With PBEsol, we obtain for layered hexagonal phase of GaN containing lithium at 2.08% and zirconium at 4.17% of the cation sites, constrained to stay flat (cell and ions relaxed to zero stress, single Ga₄₅Zr₂LiN₄₈ SQS cell) (remark: not checked against measurements) a total energy difference with respect to the wurtzite phase of 390.1 meV per formula unit.

Calculations on Hf₃Ni₂Si₃ [Cmcm] (structure optimized with r2SCAN, axes chosen so that c > b > a) with PBEsol + Boltzmann transport with a constant mean free path (remark: not checked against measurements) yield a transverse orbital magnetoresistance Δρ/ρ at Bλ = 100 T nm (averaged over three axes) of 1.3 %, a transverse orbital magnetoresistance Δρ/ρ at Bλ = 1000 T nm (averaged over three axes) of 23 %, an orbital Δρ/ρ (B ∥ I, three-axis average, Bℓ = 100 T nm) of 0.53 % and an orbital Δρ/ρ (B ∥ I, three-axis average, Bℓ = 1000 T nm) of 9.8 %.